Computed values

With a calculation of the electrons' pair interaction (RPA screening on LDA's bands), we obtain for monoclinic Ga4Se3S2 (space group C2/m, no. 12) a Coulomb parameter μ of 0.16. With PBE0, we obtain for cubic Ba6HfO8 (space group Fm-3m, no. 225) an electronic part of the relative permittivity (εel) of 3.41, a lowest optical phonon frequency at Γ of 26 cm-1 and a maximum phonon frequency ω_max at Γ (with NAC) of 561 cm-1. Calculations on orthorhombic BaTi4O9 (space group Pmmn, no. 59) with TASK yield a TASK-calculated energy separation between the lowest direct gap and the fundamental gap of 0.23 eV. Calculations on cubic Sc2Ti2O7 (space group Fd-3m, no. 227) with r2SCAN+rVV10 yield a net spin moment of 0.00 μB per atom. With r²SCAN, we obtain for monoclinic Sc6C2O3 (space group C2/m, no. 12) a ρ_calc of 4.01 g/cm^3, an energy relative to competing phases of 2 meV/atom, a cohesive energy (E_coh) of 6.53 eV/atom and an electronic DOS g(EF) of 0.30 per eV per atom. Calculations on monoclinic Sn5Te6 (space group C2/m, no. 12) (temperature: 300) with Boltzmann equation in PET-MAD, on a structure that the potential relaxed and DFT didn't (remark: without scattering by electrons; metallic, and in good metals electrons carry most of the heat; the lattice part leaves out scattering by electrons, so may be too high) yield a b-axis lattice thermal conductivity at 300 K (machine-learned interatomic potential, phonon BTE) of 1.08 W/m·K and a lattice thermal conductivity along the c axis at 300 K (BTE, MLIP) of 1.43 W/m·K. With r²SCAN, we obtain for orthorhombic CsCuZrSe3 (space group Cmcm, no. 63) a bulk modulus of 36 GPa. Calculations on wurtzite-stannite Cu2CdGeS4 (space group Pmn21, no. 31) (temperature: 300) with Boltzmann equation in PBEsol yield a PBEsol-BTE ⟨κ_lat⟩ at 300 K of 5.25 W/m·K, a lattice thermal conductivity along the least conductive direction at 300 K (BTE, PBEsol) of 4.55 W/m·K, a ratio of κph in the most conductive direction to that in the least conductive (300 K, Boltzmann equation, PBEsol) of 1.28, a PBEsol-BTE average phonon linewidth normalized by frequency at 300 K of 1.91 % and a fraction of lattice thermal conductivity due to wave-like tunneling at 300 K from the Boltzmann transport equation with PBEsol of 2.07 %. With r²SCAN, we obtain for the orthorhombic Hf2ZrGaC (011) surface (space group Cmcm, no. 63) a surface energy γ of 2.02 J m⁻². With r2SCAN+rVV10, we obtain for orthorhombic Ra2CoO3 (space group Immm, no. 71) a largest atomic magnetic moment of 2.33 μ_B, a magnetization of 0.00 T and a lowest energy among non-FM spin configurations, referenced to FM of -125 meV per magnetic atom. With r2SCAN+D4, we obtain for TiMo5 (space group C2/m) a net spin moment of 0.00 μB per atom. Calculations on tetragonal CuGaGeS4 (space group I-4, no. 82) with HSE yield a calculated minimum direct energy gap of 2.08 eV and a bandgap calculated with spin–orbit coupling (SOC) of 2.08 eV. Calculations on cubic Cd3BeSe4 (space group P-43m, no. 215) with HSE yield a calculated minimum direct energy gap of 2.12 eV. Calculations on rosiaite (PbSb2O6) with r²SCAN yield a r2SCAN phonon thermal conductivity in the a direction at 300 K from Boltzmann transport theory of 7.12 W/m·K, a r2SCAN lattice thermal conductivity κL in the b direction at 300 K from the phonon Boltzmann equation of 7.12 W/m·K, a κL along c at 300 K (r2SCAN-BTE) of 2.54 W/m·K, a r2SCAN BTE mean free path Λ50 at 50% thermal conductivity accumulation at 300 K of 10.7 nm, an isotope-pure κph at T = 300 K, averaged over directions (BTE, r2SCAN) of 5.62 W/m·K and a four-phonon contribution to the total scattering rate of heat-carrying phonons at 300 K (BTE, r2SCAN) of 13.1 %. With r2SCAN+rVV10, we obtain for orthorhombic Ba2MgS3 (space group Pnma, no. 62) a formation energy from the elements of -2.20 eV/atom. With r2SCAN+rVV10, we obtain for CsPt2Bi2 (space group I4/mmm) a current spin polarisation (positive for majority spin) of 0.00 %, a root-mean-square Fermi speed ⟨v_F²⟩^(1/2) of 6.78 10⁵ m/s, a smallest principal plasma frequency of 1.15 eV, a ρ × λ of 18.0 10⁻¹⁶ Ω m², a ρ0λ along the optimal transport axis of 12.3 10⁻¹⁶ Ω m² and a ρλ along the worst axis of 211.0 10⁻¹⁶ Ω m². With r2SCAN+rVV10, we obtain for monoclinic V2O3(OH)2 (space group C2/m, no. 12) a formation energy from the elements of -2.09 eV/atom. With r²SCAN, we obtain for the tetragonal MnNi2In4 (101) surface (space group P4/mmm, no. 123) a surface energy γ of 1.09 J m⁻². With G0W0@r2SCAN, with spin-orbit coupling where it matters, at 300 K, we obtain for AlAsO3 (space group R-3) a hole DOS effective mass (G0W0) of 1.23 m0. Calculations on monoclinic Na2ZnO2 (space group P21/c, no. 14) with HSE yield a calculated band gap of 3.14 eV. With G0W0@r2SCAN, we obtain for SrPd2Bi2 (space group P21/m) an inelastic lifetime τ of 2 eV electrons in the G0W0 approximation of 10.4 fs, a G0W0 electron inelastic scattering length at 2 eV of 6.6 nm, a G0W0 electron inelastic scattering length at 5 eV of 1.09 nm, a hot-hole lifetime at 2 eV (G0W0) of 6.7 fs and an inelastic scattering length of holes at 2 eV in the G0W0 approximation of 1.8 nm. With r²SCAN, we obtain for orthorhombic Sc2Nb3Si3 (space group Amm2, no. 38) a bulk modulus of 147 GPa. Calculations on tetragonal InSn2Sb (space group I-42d, no. 122) with r2SCAN+rVV10 yield a G of 21 GPa and a Young modulus of 54 GPa. Calculations on tetragonal Be4Te3Se (space group I-42m, no. 121) (temperature: 300, mass of: Se, mass: 127.6) with Boltzmann equation in r2SCAN+rVV10, with Se's mass set to 127.6 yield an average lattice thermal conductivity at 300 K (BTE, r2SCAN) with the atomic mass of one element changed of 57.36 W/m·K, a lattice thermal conductivity along the most conductive direction at 300 K (BTE, r2SCAN, atomic mass of one element changed) of 59.01 W/m·K, a lattice thermal conductivity along the least conductive direction at 300 K (BTE, r2SCAN, one element's atomic mass modified) of 54.06 W/m·K, a r2SCAN-BTE phonon thermal conductivity anisotropy factor (highest/lowest direction) at 300 K after changing the atomic mass of one element of 1.09, a mean phonon thermal conductivity of the isotopically pure crystal at 300 K from the Boltzmann transport equation in r2SCAN, with the mass of one element altered of 94.86 W/m·K and a mean relative phonon linewidth at 300 K (BTE, r2SCAN, one element's mass changed) of 0.27 %.